crystal	space group	theory	bulk modulus K [GPa]
hexagonal ordered InSe0.5S0.5	P-6m2, #187	MACE-MPA-0+D3(BJ) (machine-learned potential)	28
orthorhombic ordered AlP0.2Sb0.8	Imm2, #44	PET-OMat-S (machine-learned potential)	53